At the PBE+D3(BJ) level, Ga2Li2SSe3 (No. 156) shows a density ρ of 4.402 g/cm^3, an average nearest-neighbor distance ⟨dNN⟩ of 2.490 Å, a cell length a of 3.640 Å, a cell parameter along the c axis of 13.88 Å and a ⟨dNN⟩ (Li site, 4-fold coordination) of 2.465 Å.